Simulation summary

Formula; System; Method; Remark; Thermochemical threshold energy at 0 K [eV]
the gas-phase dissociative ionization e⁻ + GaH2Cl → GaH2⁺ + Cl + 2 e⁻; -; PBE0-D3(BJ)//ωB97X-D3(BJ); not checked against measurements; 11.55
gas-phase dissociative ionization e⁻ + IrCp(NMe3) → IrCp + NMe3⁺ + 2 e⁻; -; B2GP-PLYP-D3(BJ)//ωB97X-D3(BJ); not checked against measurements; 9.62
gas-phase ion-pair formation e⁻ + Ni(allyl) → Ni⁻ + allyl⁺ + e⁻; -; PBE0-D3(BJ)//ωB97X-D3(BJ); not checked against measurements; 9.02
the gas-phase dissociative ionization e⁻ + VO(OMe) → V(OMe)⁺ + O + 2 e⁻; -; B2GP-PLYP-D3(BJ)//ωB97X-D3(BJ); not checked against measurements; 13.04
the gas-phase dissociative electron attachment e⁻ + MgH(iPr) → MgH⁻ + iPr; -; PBE0-D3(BJ)//ωB97X-D3(BJ); not checked against measurements; 1.18
gas-phase dissociative ionization e⁻ + SiH2(NEtMe) → SiH2⁺ + NEtMe + 2 e⁻; -; r2SCAN-D4//ωB97X-D3(BJ); not checked against measurements; 11.93
loss of O⁻ from SnO(OH)2 on gas-phase electron attachment to leave neutral Sn(OH)2; -; r2SCAN-D4//ωB97X-D3(BJ); not checked against measurements; 1.04
gas-phase dissociative electron attachment e⁻ + SiMe2(OSiMe3)2 → SiMe2(OSiMe3) + OSiMe3⁻; parent molecule: octamethyltrisiloxane; r2SCAN-D4//ωB97X-D3(BJ); not checked against measurements; 2.96